Calculated properties

triclinic Ag₄Zn₂Si₂Se₃S₅ (space group No. 1) by DFT-PBEsol → bulk modulus 67 GPa
orthorhombic TaRuNiCu (space group No. 47) by DFT-PBEsol → bulk modulus 246 GPa
rhombohedral KIrS₂ (space group No. 166) by PET-MAD-S 1.6+D3(BJ) (machine-learned potential) → bulk modulus 72 GPa
MgGaAlSe2Te2 (space group C2) by PET-MAD-S 1.6 (machine-learned potential) → bulk modulus 34 GPa
rhombohedral In₂LuAlSe₆ (space group No. 146) by MACE-MPA-0+D3(BJ) (machine-learned potential) → bulk modulus 64 GPa
tetragonal Li₂HfZnIn₂ (space group No. 107) by DFT-PBEsol → bulk modulus 56 GPa
hexagonal LuPdSi (space group No. 194) by N12 → bulk modulus 131 GPa
monoclinic MoCr₅ (space group No. 12) by DFT-PBEsol → bulk modulus 277 GPa
tetragonal TiSnTe (space group No. 129) by DFT-PBEsol → bulk modulus 90 GPa
triclinic Cd₂Zn₄TeSSe₄ (space group No. 1) by PET-OMAD-S (machine-learned potential) → bulk modulus 57 GPa
cubic MgNbAl₄ (space group No. 216) by DFT-PBEsol → bulk modulus 105 GPa
SrAu2Ga (space group R-3m) by vdW-DF2 (remark: doubtful: it relaxed to a cell whose proportions differ from the given one's by over 8%) → bulk modulus 41 GPa
rhombohedral Ga₃B₂As₄Sb (space group No. 160) by PET-MAD-S 1.6 (machine-learned potential) → bulk modulus 78 GPa
rhombohedral TiNb₃Cu₂Al₆ (space group No. 160) by PET-OMat-S (machine-learned potential) → bulk modulus 137 GPa
monoclinic La₄S₂TeSeH₄ (space group No. 12) by PET-OMat-S (machine-learned potential) → bulk modulus 69 GPa
TaNbMn (space group Imma) by DFT-HSE06 (remark: doubtful) → bulk modulus 143 GPa